First-principles data

When Y in place of Hf at the 180° domain wall on (100) in polar orthorhombic (Pca21) Hf0.5Zr0.5O2 (with the tetragonal pattern reversed and the polar layers in register, cations ordered in planes that alternate along c, charge -1, defect at (0, 0, 0) of the non-polar parent's cell, one defect per 51 Å² of wall, wall moving with oxygen crossing the cation plane) is calculated with r²SCAN on r²SCAN+rVV10 geometries (remark: not checked against measurements), the barrier for the same area of wall without the defect is 0.105 eV.
We ran r²SCAN on r²SCAN+rVV10 geometries on Mg_Al at the 180° domain wall parallel to (21-30) in hexagonal wurtzite AlN (IDB* wall with kinks 2½ cells apart that move as it steps, under +4% biaxial strain transverse to the polar axis, one defect of charge -1 per 83 Å² of wall) (remark: not checked against measurements) and found that its barrier for the same area of wall without the defect is 0.678 eV.